Relaxed structures from a DFT study of interstitial O at the threading screw (c-type) dislocation in AlN (P63mc)

They can include metastable forms and reference structures, such as a clean host or a free molecule. Learned potentials proposed many of the starting structures, and made any amorphous part.

The defect in the dipole's cell (Al336N336O), relaxed in r2SCAN:
673
Lattice="17.0646 -18.8737 2.4891 20.2065 18.8737 -2.4891 0 0 9.9566" pbc="T T T"
N 17.372 11.689 -1.351
N 26.647 11.67 -1.413
N 15.829 14.368 -1.372
N 20.458 11.697 -1.218
N 23.554 11.692 -1.238
N 18.91 14.415 -1.142
N 22.011 14.405 -1.072
Al 14.228 9.909 -1.029
Al 26.672 9.868 -0.861
Al 15.79 12.575 -0.861
Al 15.793 7.234 -0.82
Al 17.345 9.899 -0.774
N 20.454 17.114 -0.843
Al 25.107 7.187 -0.716
Al 20.448 9.895 -0.655
Al 23.558 9.888 -0.683
Al 25.121 12.574 -0.678
Al 18.889 7.199 -0.636
Al 21.997 7.196 -0.599
Al 18.896 12.596 -0.649
Al 22.008 12.587 -0.587
Al 17.334 15.293 -0.582
Al 17.334 4.51 -0.539
Al 23.548 4.5 -0.465
Al 20.436 4.503 -0.435
Al 20.454 15.283 -0.428
N 31.184 1.714 -0.195
Al 18.886 1.812 -0.201
Al 21.989 1.809 -0.172
Al 25.113 1.803 -0.232
Al 28.245 1.787 -0.221
N 4.919 4.516 -0.121
Al 17.306 -0.88 0.118
Al 20.421 -0.881 0.119
Al 32.833 0.828 0.129
Al 1.808 0.886 0.054
Al 4.903 0.886 0.071
Al 35.968 0.875 0.07
N 7.982 4.628 0.091
Al 14.113 -0.925 0.212
Al 23.522 -0.876 0.181
Al 7.941 0.932 0.242
N 9.331 2.086 0.17
N 32.805 4.466 0.166
N 28.068 -1.905 0.268
Al 26.58 -0.884 0.392
N 29.932 1.013 0.367
N 9.598 7.226 0.404
Al 15.765 -3.584 0.507
Al 6.458 3.604 0.47
N 11.155 9.915 0.549
N 11.067 -4.514 0.604
Al 25.084 -3.568 0.583
Al 29.77 -1.072 0.588
N 11.155 4.519 0.59
N 29.781 -4.472 0.664
Al 11.056 1.501 0.674
N 29.669 4.422 0.708
Al 12.664 -3.538 0.831
Al 7.981 6.363 0.806
N 12.705 7.219 0.763
Al 26.625 -6.283 0.915
Al 31.307 3.499 0.874
Al 9.447 3.783 0.879
N 28.185 7.166 0.907
N 14.256 9.913 0.872
Al 28.142 -3.616 0.995
N 31.47 -1.859 0.962
N 12.863 1.969 1.045
N 26.636 9.865 1.039
N 15.81 12.611 1.033
N 7.981 -4.496 1.054
N 14.272 4.562 1.106
N 15.809 7.22 1.081
N 17.358 9.907 1.124
Al 11.131 -6.299 1.183
N 9.563 -1.745 1.218
N 26.566 4.514 1.193
Al 11.115 6.318 1.169
N 25.064 7.197 1.179
N 20.446 9.9 1.245
N 23.537 9.899 1.217
N 18.907 12.614 1.249
N 25.096 12.591 1.225
Al 9.572 -9.01 1.327
Al 29.741 -6.264 1.261
N 4.906 -4.481 1.337
Al 29.771 6.236 1.293
N 18.891 7.189 1.264
N 21.981 7.19 1.302
Al 12.671 9.015 1.317
N 22 12.605 1.312
N 17.363 15.33 1.31
N 17.332 4.479 1.361
N 23.51 4.485 1.436
Al 9.567 -3.626 1.51
Al 31.302 -3.586 1.533
N 6.434 -1.778 1.518
N 34.398 -1.722 1.543
N 20.422 4.479 1.466
Al 28.223 8.964 1.481
Al 14.224 11.707 1.455
N 20.459 15.309 1.47
Al 8.019 -6.311 1.554
N 3.355 -1.769 1.645
N 15.754 1.751 1.597
N 27.839 1.818 1.645
Al 12.695 3.689 1.564
Al 14.229 6.354 1.581
Al 15.782 9.018 1.617
N 18.857 1.771 1.699
N 21.94 1.774 1.73
N 24.96 1.773 1.666
Al 28.102 3.661 1.746
Al 26.633 6.315 1.683
Al 25.096 8.989 1.736
Al 26.655 11.643 1.669
Al 17.339 11.699 1.724
Al 15.779 14.401 1.671
Al 17.324 6.304 1.824
Al 18.887 8.996 1.8
Al 21.993 8.995 1.844
Al 23.553 11.686 1.84
Al 6.472 -3.613 1.908
Al 15.759 3.611 1.929
Al 20.431 6.299 1.934
Al 23.535 6.302 1.898
Al 20.445 11.693 1.857
Al 18.888 14.393 1.933
N 17.294 -0.93 2.014
N 20.416 -0.923 2.021
N 1.804 0.929 1.954
N 4.905 0.932 1.976
N 35.951 0.942 1.964
N 32.735 1.028 2.049
Al 25.062 3.608 2.035
Al 22.005 14.382 2.004
Al 3.362 -3.6 2.057
N 14.088 -0.978 2.133
N 23.523 -0.926 2.088
Al 32.776 -0.904 2.144
N 7.945 0.941 2.106
Al 18.865 3.605 2.101
Al 21.967 3.605 2.134
Al 7.888 -0.887 2.215
Al 10.677 -0.727 2.197
Al 29.299 0.803 2.181
Al 14.122 0.948 2.201
Al 20.449 17.073 2.231
N 18.872 -14.372 2.307
N 18.867 -3.611 2.284
N 21.983 -3.608 2.316
Al 1.803 -0.906 2.341
Al 4.898 -0.91 2.318
N 26.588 -0.928 2.272
Al 35.957 -0.9 2.31
N 15.741 -14.381 2.386
N 15.748 -3.622 2.403
Al 17.298 0.911 2.359
Al 20.4 0.911 2.41
Al 23.466 0.913 2.435
Al 26.408 0.896 2.425
N 10.965 0.99 2.429
N 6.476 3.627 2.376
N 17.314 -11.69 2.5
N 20.429 -11.672 2.478
N 18.873 -8.988 2.522
N 17.315 -6.302 2.502
N 20.429 -6.29 2.458
N 25.096 -3.605 2.486
N 23.526 -11.63 2.604
N 15.762 -9.011 2.631
N 21.983 -8.966 2.562
N 23.546 -6.286 2.565
N 29.692 -0.942 2.58
Al 3.358 1.786 2.649
N 14.19 -11.697 2.676
N 25.105 -8.968 2.747
N 14.204 -6.349 2.697
N 12.636 -3.69 2.736
Al 15.735 -1.771 2.744
Al 18.861 -1.781 2.693
Al 21.97 -1.781 2.731
Al 34.398 1.779 2.708
N 9.553 3.702 2.738
N 8.027 6.338 2.706
Al 17.321 -15.295 2.839
Al 20.426 -15.29 2.834
N 26.659 -6.28 2.816
Al 6.438 1.79 2.761
N 31.304 3.696 2.756
N 12.636 -9.011 2.886
Al 20.426 -4.475 2.941
N 28.198 -3.598 2.89
Al 25.071 -1.78 2.884
Al 14.212 -15.309 2.992
Al 18.88 -12.594 3.018
N 11.063 -11.713 2.996
Al 17.324 -4.481 2.983
Al 23.531 -4.472 3.043
Al 9.492 1.855 3.037
Al 4.913 4.493 2.954
Al 15.774 -12.603 3.113
Al 21.975 -12.577 3.072
Al 17.334 -9.901 3.14
Al 20.43 -9.881 3.109
Al 18.881 -7.183 3.081
Al 21.979 -7.167 3.117
N 11.083 -6.315 3.084
N 11.156 6.289 3.07
Al 23.521 -9.853 3.229
N 9.533 -9.008 3.225
Al 15.788 -7.213 3.198
N 29.778 -6.256 3.163
Al 14.24 -4.547 3.185
Al 28.224 -1.755 3.205
Al 7.979 4.533 3.222
Al 32.905 4.535 3.22
N 29.739 6.288 3.193
N 12.707 8.987 3.219
Al 14.227 -9.906 3.319
Al 25.082 -7.168 3.297
Al 26.621 -4.473 3.321
Al 12.726 -1.966 3.324
Al 31.393 1.965 3.3
Al 12.665 -12.611 3.36
N 9.427 -3.732 3.38
N 31.322 -3.512 3.437
N 28.192 8.976 3.382
N 14.267 11.684 3.355
Al 26.635 -9.857 3.481
Al 12.677 -7.217 3.48
N 7.96 -6.34 3.454
N 12.665 3.528 3.463
N 14.244 6.281 3.476
Al 9.566 7.209 3.475
N 15.806 8.984 3.516
Al 11.118 -9.921 3.625
Al 28.19 -7.161 3.592
N 28.062 3.8 3.588
N 26.591 6.346 3.583
N 25.075 8.999 3.636
Al 11.124 9.908 3.629
N 17.375 11.678 3.621
N 26.638 11.662 3.571
N 15.865 14.362 3.556
Al 11.101 -4.525 3.669
Al 29.731 -4.466 3.744
Al 11.071 4.508 3.688
N 17.341 6.274 3.723
N 18.904 8.978 3.699
N 21.994 8.987 3.745
N 23.55 11.7 3.741
Al 9.567 -7.224 3.841
N 6.434 -3.58 3.818
N 10.966 -1.378 3.799
N 29.629 1.475 3.784
N 15.778 3.566 3.82
Al 29.763 4.509 3.786
N 20.436 6.277 3.834
N 23.525 6.284 3.8
N 20.46 11.693 3.758
N 18.925 14.397 3.834
N 25.061 3.586 3.945
Al 12.66 7.205 3.853
N 22.017 14.405 3.906
N 3.347 -3.572 3.956
N 32.824 -0.807 4.047
N 18.875 3.576 4
N 21.97 3.576 4.034
Al 28.216 7.19 3.974
Al 14.226 9.896 3.952
Al 31.153 -1.738 4.144
N 7.911 -0.869 4.062
N 14.116 0.867 4.116
Al 26.663 9.87 4.121
Al 15.801 12.571 4.104
N 20.476 17.107 4.132
Al 7.97 -4.602 4.17
Al 9.29 -2.061 4.201
N 1.804 -0.875 4.24
N 4.889 -0.875 4.218
N 35.969 -0.865 4.203
Al 14.19 4.495 4.16
Al 15.77 7.2 4.159
Al 17.339 9.887 4.201
N 17.299 0.877 4.252
N 20.413 0.882 4.309
N 23.503 0.885 4.338
N 26.524 0.877 4.272
Al 12.451 1.772 4.276
Al 27.933 2.057 4.274
Al 26.584 4.616 4.32
Al 18.877 7.193 4.34
Al 25.078 7.227 4.268
Al 20.443 9.892 4.323
Al 23.547 9.901 4.297
Al 18.9 12.583 4.328
Al 25.12 12.579 4.301
Al 4.905 -4.505 4.415
Al 17.304 4.499 4.437
Al 21.983 7.199 4.381
Al 22.007 12.589 4.392
Al 17.357 15.264 4.396
N 3.394 1.815 4.549
Al 20.42 4.502 4.543
Al 23.523 4.508 4.51
Al 20.463 15.278 4.548
N 15.803 -1.826 4.64
N 18.893 -1.809 4.593
N 22.012 -1.804 4.631
Al 34.368 -1.788 4.58
Al 15.697 1.806 4.616
N 34.493 1.841 4.597
N 17.32 -15.255 4.738
N 20.433 -15.256 4.734
Al 3.352 -1.807 4.729
Al 6.437 -1.81 4.653
N 6.527 1.814 4.663
N 20.446 -4.491 4.842
N 25.173 -1.796 4.786
Al 18.848 1.81 4.771
Al 21.958 1.814 4.818
Al 25.043 1.824 4.806
N 14.203 -15.242 4.883
N 18.883 -12.573 4.918
N 17.332 -4.507 4.882
N 23.574 -4.483 4.947
N 9.708 1.863 4.896
N 4.947 4.508 4.857
N 15.767 -12.572 5.012
N 21.992 -12.561 4.974
N 17.333 -9.894 5.04
N 20.441 -9.875 5.01
N 18.888 -7.19 4.982
N 22.001 -7.174 5.018
Al 1.836 0.887 5.032
Al 36.023 0.887 5.039
Al 17.318 -17.087 5.133
N 23.55 -9.858 5.129
N 15.79 -7.23 5.097
N 14.267 -4.621 5.081
Al 17.343 -0.882 5.086
Al 20.442 -0.881 5.098
Al 4.945 0.883 5.061
N 31.646 2.121 5.12
N 8.062 4.525 5.113
N 32.934 4.633 5.115
N 12.657 -12.54 5.248
N 14.213 -9.882 5.217
N 25.12 -7.175 5.197
N 26.701 -4.475 5.217
N 12.911 -2.081 5.159
N 28.471 -1.722 5.21
Al 14.302 -0.928 5.237
Al 23.564 -0.876 5.164
Al 8.137 0.926 5.171
Al 33.006 0.927 5.179
Al 26.744 -0.856 5.335
Al 18.881 -14.391 5.385
N 26.669 -9.871 5.38
N 12.65 -7.216 5.382
Al 18.889 -3.576 5.363
Al 21.995 -3.572 5.396
N 9.611 7.21 5.373
Al 15.781 -14.393 5.467
N 11.092 -9.9 5.525
N 28.233 -7.181 5.493
Al 20.437 -6.271 5.537
Al 15.79 -3.598 5.468
Al 29.928 1.539 5.549
Al 6.484 3.586 5.465
N 11.156 9.901 5.528
Al 17.338 -11.696 5.578
Al 20.432 -11.681 5.555
Al 18.887 -8.983 5.599
Al 21.981 -8.965 5.642
Al 17.341 -6.287 5.576
Al 23.542 -6.263 5.645
N 11.089 -4.513 5.569
N 29.816 -4.498 5.64
Al 25.108 -3.561 5.577
N 11.178 4.512 5.582
Al 14.239 -11.679 5.75
Al 23.518 -11.656 5.691
Al 15.798 -9.006 5.71
N 9.539 -7.213 5.742
Al 11.183 -1.502 5.653
N 29.771 4.491 5.682
N 12.703 7.204 5.749
Al 25.086 -8.965 5.824
Al 14.267 -6.355 5.789
Al 9.582 3.535 5.801
Al 8.022 6.305 5.777
Al 26.648 -6.263 5.89
Al 12.797 -3.778 5.866
Al 28.227 -3.541 5.928
Al 31.487 3.774 5.902
N 28.194 7.186 5.879
N 14.259 9.894 5.851
Al 12.679 -9.005 5.963
N 9.376 -1.967 6.014
N 14.262 4.492 6.043
N 26.648 9.888 6.021
N 15.847 12.55 6.005
Al 11.127 -11.691 6.078
Al 11.13 -6.312 6.148
N 7.969 -4.559 6.074
N 31.408 -1.823 6.074
N 28.163 1.892 6.142
N 15.805 7.196 6.054
N 17.367 9.881 6.101
N 12.678 1.741 6.213
N 26.621 4.524 6.219
Al 11.113 6.296 6.159
N 18.897 7.181 6.242
N 25.082 7.199 6.169
N 20.453 9.894 6.225
N 23.545 9.901 6.198
N 18.921 12.598 6.23
N 25.109 12.602 6.201
Al 9.575 -9.005 6.302
Al 29.744 -6.276 6.255
N 4.906 -4.473 6.315
N 17.336 4.481 6.34
Al 29.785 6.279 6.269
N 21.99 7.185 6.282
Al 12.673 9.002 6.297
N 22.011 12.604 6.292
N 17.391 15.295 6.305
N 20.437 4.475 6.445
N 23.537 4.474 6.411
Al 14.236 11.687 6.426
N 20.477 15.305 6.448
Al 9.546 -3.686 6.537
Al 31.346 -3.647 6.484
N 34.462 -1.781 6.478
N 15.809 1.779 6.521
Al 12.676 3.624 6.497
Al 14.225 6.309 6.535
Al 28.23 8.979 6.459
Al 8.013 -6.348 6.556
N 3.375 -1.766 6.63
N 6.483 -1.748 6.55
Al 15.783 8.999 6.591
Al 26.679 11.677 6.647
Al 29.914 -1.038 6.716
N 18.887 1.774 6.672
N 21.996 1.774 6.716
N 25.131 1.764 6.697
Al 28.201 3.624 6.659
Al 26.661 6.325 6.684
Al 25.109 8.998 6.718
Al 17.36 11.665 6.705
Al 15.842 14.304 6.684
Al 17.328 6.301 6.802
Al 18.896 8.986 6.779
Al 22.002 8.992 6.823
Al 20.458 11.686 6.837
Al 23.567 11.691 6.818
Al 6.479 -3.606 6.888
N 1.84 0.928 6.933
N 36.023 0.931 6.942
Al 15.769 3.614 6.907
Al 20.439 6.295 6.913
Al 23.548 6.297 6.875
Al 18.916 14.377 6.915
N 17.355 -17.053 7.03
Al 3.368 -3.597 7.039
N 17.341 -0.928 6.992
N 20.447 -0.92 6.998
O 30.295 0.667 6.987
N 4.954 0.934 6.956
N 33.021 0.91 7.035
Al 25.104 3.613 7.026
Al 22.022 14.382 6.983
N 14.296 -0.942 7.103
N 23.57 -0.921 7.057
Al 32.939 -0.93 7.11
N 8.159 0.98 7.091
Al 18.878 3.606 7.076
Al 21.99 3.605 7.118
Al 8.115 -0.944 7.161
N 26.755 -0.931 7.235
Al 11.576 0.711 7.191
Al 14.36 0.886 7.215
Al 20.473 17.07 7.212
N 18.894 -14.369 7.286
N 18.884 -3.609 7.263
N 21.999 -3.603 7.295
Al 1.822 -0.907 7.32
Al 4.937 -0.907 7.301
Al 35.988 -0.912 7.283
Al 17.345 0.914 7.334
Al 26.775 0.977 7.348
N 15.784 -14.36 7.366
N 20.438 -6.291 7.437
N 15.772 -3.623 7.375
N 11.269 -1.006 7.419
Al 20.439 0.914 7.386
Al 23.56 0.917 7.407
N 6.5 3.625 7.36
N 17.331 -11.68 7.479
N 20.443 -11.675 7.457
N 18.883 -8.986 7.501
N 21.994 -8.975 7.542
N 17.327 -6.301 7.478
N 23.553 -6.284 7.544
N 25.118 -3.595 7.471
N 23.552 -11.663 7.588
N 15.777 -8.993 7.61
Al 3.389 1.786 7.625
N 14.229 -11.642 7.651
N 25.107 -8.981 7.723
N 14.222 -6.332 7.69
N 12.693 -3.703 7.725
Al 18.892 -1.779 7.675
Al 22.001 -1.773 7.705
Al 6.512 1.774 7.697
Al 34.496 1.769 7.715
N 9.611 3.688 7.707
N 8.04 6.349 7.669
Al 17.346 -15.291 7.819
Al 20.447 -15.291 7.812
N 26.658 -6.309 7.785
N 28.211 -3.672 7.816
Al 15.808 -1.787 7.765
Al 25.129 -1.746 7.824
N 31.339 3.564 7.761
N 12.645 -8.991 7.865
Al 20.439 -4.473 7.919
Al 31.46 1.686 7.863
Al 4.925 4.487 7.936
Al 14.253 -15.277 7.952
Al 18.891 -12.592 7.997
N 11.09 -11.674 7.985
N 11.088 -6.287 8.05
Al 17.339 -4.484 7.958
Al 23.543 -4.464 8.022
Al 12.753 -1.857 8.031
Al 15.791 -12.586 8.088
Al 21.988 -12.587 8.055
Al 17.342 -9.894 8.12
Al 20.437 -9.883 8.088
Al 18.889 -7.183 8.06
Al 21.986 -7.17 8.095
N 11.16 6.314 8.061
Al 23.531 -9.874 8.206
N 9.539 -8.983 8.205
Al 15.801 -7.202 8.186
N 29.781 -6.286 8.154
Al 14.27 -4.528 8.212
Al 8.007 4.548 8.151
Al 32.905 4.463 8.233
N 29.735 6.215 8.174
N 12.709 9.002 8.197
Al 14.243 -9.875 8.301
Al 25.081 -7.183 8.273
Al 26.624 -4.511 8.279
Al 9.523 1.966 8.294
N 14.265 11.694 8.327
Al 12.719 -12.527 8.352
N 31.445 -3.734 8.364
N 9.578 -3.53 8.435
Al 28.142 -1.923 8.388
N 12.817 3.73 8.367
N 14.284 6.338 8.436
N 28.197 8.952 8.361
Al 26.637 -9.873 8.457
Al 12.682 -7.2 8.454
N 8 -6.28 8.451
N 29.881 -1.359 8.509
Al 9.567 7.216 8.458
N 15.816 9.006 8.492
Al 11.125 -9.893 8.607
Al 28.189 -7.176 8.576
N 28.176 3.44 8.58
Al 11.144 4.526 8.648
N 26.64 6.26 8.576
N 25.093 8.976 8.615
Al 11.123 9.911 8.606
Al 11.172 -4.506 8.667
Al 29.762 -4.485 8.715
N 17.354 6.285 8.705
N 18.908 8.983 8.68
N 21.999 8.985 8.723
Al 9.584 -7.2 8.832
N 6.465 -3.564 8.779
N 11.28 1.37 8.783
N 15.809 3.58 8.817
Al 29.784 4.413 8.762
N 20.446 6.278 8.812
N 23.538 6.273 8.773
Al 12.676 7.223 8.818
N 3.367 -3.571 8.937
N 25.078 3.566 8.915
N 32.962 -0.888 8.973
N 18.895 3.577 8.976
N 21.987 3.577 9.015
Al 28.231 7.161 8.966
Al 8.05 -4.493 9.128
Al 31.502 -2.02 9.08
N 8.124 -0.864 9.075
N 14.336 0.868 9.061
Al 9.787 -1.769 9.235
N 1.825 -0.876 9.219
N 4.942 -0.873 9.194
N 35.997 -0.876 9.184
N 17.355 0.878 9.233
Al 12.955 2.061 9.19
Al 14.272 4.604 9.159
N 20.438 0.881 9.283
N 23.541 0.876 9.295
N 26.701 0.87 9.267
Al 26.672 4.475 9.263
Al 4.935 -4.494 9.391
N 3.359 1.816 9.524
Al 6.541 -1.802 9.57
N 18.864 -1.807 9.576
N 21.983 -1.804 9.605
Al 34.432 -1.814 9.594
N 6.444 1.831 9.592
N 34.373 1.8 9.618
N 17.335 -15.257 9.72
N 20.447 -15.256 9.712
Al 3.386 -1.804 9.7
N 15.725 -1.812 9.667
N 25.087 -1.801 9.725
Al 15.805 1.812 9.658
N 20.431 -4.491 9.82
N 14.223 -15.264 9.857
N 18.884 -12.571 9.897
N 17.307 -4.5 9.861
N 23.552 -4.489 9.922
N 12.546 -1.864 9.889
N 15.767 -12.573 9.989
N 21.996 -12.565 9.955
N 17.324 -9.887 10.02
N 20.437 -9.875 9.989
N 18.876 -7.187 9.962
N 21.992 -7.176 9.995
Al 17.354 -17.09 10.115
N 23.545 -9.862 10.104
N 15.763 -7.205 10.083
N 14.187 -4.525 10.103
N 14.203 -9.892 10.202
N 25.104 -7.19 10.174
N 26.654 -4.526 10.183
N 12.654 -12.591 10.252
Al 18.872 -3.576 10.34
Al 15.786 -14.394 10.439
Al 18.89 -14.39 10.363
N 26.667 -9.869 10.359
N 12.634 -7.213 10.353
Al 21.98 -3.572 10.372
Al 20.433 -11.682 10.534
N 11.086 -9.919 10.507
N 28.223 -7.181 10.477
Al 20.429 -6.271 10.515
Al 17.334 -11.693 10.556
Al 18.881 -8.981 10.578
Al 21.978 -8.966 10.618
Al 17.327 -6.281 10.559
Al 23.533 -6.268 10.62
Al 14.234 -11.696 10.737
Al 23.523 -11.658 10.661
Al 15.783 -8.996 10.69
N 9.541 -7.212 10.73
Al 25.08 -8.971 10.802
Al 14.225 -6.305 10.762
Al 12.671 -9.006 10.943
Al 11.117 -11.721 11.056
N 17.31 -17.062 12.016
